formula; case; method; remark; Hf 4f7/2 binding energy (referenced to the vacuum level of the adsorbate-free surface, calibrated to one measured line) [eV]
HfO2 (amorphous, 6.7 surface OH per nm²); "surface Hf atom (bonded to 6 O, and to Cl of the adsorbate; 1.4 Å below the adsorbate-free surface's top heavy atom) beside intact adsorbed SiMe2Cl2, surface coverage 0.84 nm⁻²"; HSE06 ΔSCF on r²SCAN+rVV10 geometries; "its lab check passed, but had no case like this; one small patch, and a learned potential made the glass; its calibration, in a metal, may not carry over; at best metastable, as a reacted form is lower; a bond of the surface opens; less sure for a transition metal in a compound"; 21.25